Simulation summary

With PBEsol, we obtain for Si: silicon with 1 B and 2 O added, and 2 Si removed, in charge state −1, structure 9dbece an energy change from the start of -1.29 eV. Calculations on AcRh2Si2 (I4/mmm, No. 139) with DFT-r2SCAN yield a V/N of 18.9 Å³ per atom. With DFT-r2SCAN, we obtain for B2SeS (P3m1, No. 156) a formation energy of -0.32 eV per atom. Calculations on Y2O2BrCl (R3m, No. 160) with DFT-r2SCAN yield a theoretical density of 4.33 g/cm3, an energy relative to the most stable decomposition products of 8 meV/atom and a cohesive energy per atom of 6.09 eV per atom. With DFT-r2SCAN, we obtain for Mg2(PO4)(OH) (Pnma) a hole polaron level above the VBM of 2.61 eV and a self-trapping energy of the hole polaron of 1.07 eV. Calculations on Ta2SiB2 (Pmmn, No. 59) with r2SCAN+rVV10 yield a V/N of 11.4 Å³ per atom. With r2SCAN, we obtain for 4H-SiC, doped with 10^20.7 cm⁻³ Al, grown at 2200 °C with anion share 1 a base-10 logarithm of the hole concentration per cm³ of 20.70, an acceptor depth of 0.160 eV and a supersaturation (μ − μ_sat) of 0.0489 eV. With r2SCAN, we obtain for (Li, Ge) co-doped SnS–10% SnSe (10^18.55 cm⁻³ Li, 10^20.7 cm⁻³ Ge) annealed at 400 °C after growth at 400 °C in 10^−1.5 bar of hydrogen at anion share 1 (remark: hydrogen from H2 or its compound with the anion, whichever gives it the lower chemical potential; in holes, at the solubility limit) a log10 doping limit (cm⁻³) of 20.06.